{"compound": "CH2CHNH2 adsorbed on Al-terminated NiAl(100)", "method": "detailed balance with unit sticking on optB88-vdW//rev-vdW-DF2", "remark": "the same calculation in rev-vdW-DF2 missed its lab check on binding energies", "log10 of the desorption rate constant in s⁻¹ at 200 °C": -9.0, "log10 of the desorption rate constant in s⁻¹ at 300 °C": -4.2, "log10 of the desorption rate constant in s⁻¹ at 400 °C": -0.9}
{"compound": "Al(hfac)Cl2 adsorbed on Al/Cu-terminated θ-CuAl2(101)", "system": "hfac: hexafluoroacetylacetonate", "method": "detailed balance with unit sticking on r2SCAN+rVV10//rev-vdW-DF2", "remark": "the same calculation in rev-vdW-DF2 missed its lab check on binding energies; the surface itself rearranges", "log10 of the desorption rate constant in s⁻¹ at 200 °C": 0.5, "log10 of the desorption rate constant in s⁻¹ at 300 °C": 3.6, "log10 of the desorption rate constant in s⁻¹ at 400 °C": 5.8}